First-principles data

cubic Ca₂Sb₂O₇ in Fd3̄m, ion: Cu, by: interstitial by the learned potential PET-MAD (on structures that it relaxed and DFT didn't) => migration energy of interstitial copper from a machine-learned potential 2.42 eV, energy barrier for interstitial copper migration in three dimensions from a machine-learned interatomic potential 2.42 eV
cubic Ba₂Pa₂O₇ in Fd3̄m, ion: Cu, by: interstitial by the learned potential PET-MAD (on structures that it relaxed and DFT didn't) => migration energy of interstitial copper from a machine-learned potential 2.17 eV, energy barrier for interstitial copper migration in three dimensions from a machine-learned interatomic potential 2.17 eV
orthorhombic SrHfO₃ in Pnma, ion: Cu, by: interstitial by the learned potential PET-MAD (on structures that it relaxed and DFT didn't) => migration energy of interstitial copper from a machine-learned potential 0.96 eV, energy barrier for interstitial copper migration in three dimensions from a machine-learned interatomic potential 1.45 eV
CoAlO3 in R-3, ion: Cu, by: interstitial by the learned potential PET-MAD (on structures that it relaxed and DFT didn't) => migration energy of interstitial copper from a machine-learned potential 3.38 eV, energy barrier for interstitial copper migration in three dimensions from a machine-learned interatomic potential 3.38 eV